| crystal | symmetry | functional | result |
|---|---|---|---|
| GaCd3Sb3 | Pna21 | r2SCAN+rVV10 | magnetic moment 0.00 Bohr magnetons per atom |
| BaCa2O6 | P63/mcm | r2SCAN | ε_elec from r2SCAN 3.05 |